| compound | space group | method | off-diagonal share of κ_lat at 300 K with the r2SCAN meta-GGA [%] | κL,max/κL,min at 300 K (r2SCAN, BTE) | 300 K lattice thermal conductivity (LTC) in the lowest-κ direction from r2SCAN Boltzmann transport calculations [W m⁻¹ K⁻¹] | mode-averaged phonon linewidth normalized by frequency at 300 K with the r2SCAN meta-GGA [%] | lattice thermal conductivity (κxx + κyy + κzz)/3 at 300 K (r2SCAN, BTE) [W m⁻¹ K⁻¹] |
|---|---|---|---|---|---|---|---|
| rutile ZnF2 | P42/mnm | Boltzmann equation in r²SCAN | 4.96 | 1.32 | 6.97 | 3.2 | 7.73 |